Simulation summary

Calculations on WZrS4 [P-6m2] with PBE+D3(BJ) yield a volume of 19.3 Å³/atom. With PW91, we obtain for La<sub>4</sub>FeRu<sub>3</sub>Si<sub>4</sub> [I-42m] a density of states within about 0.4 eV of the Fermi level of 0.699 states/eV per atom.